First-principles data

At the TPSS level, wurtzite beryllia shows a calculated energy gap of 7.8 eV. Experimentally, it has a band gap of 10.5 eV (300 K, average over anisotropy).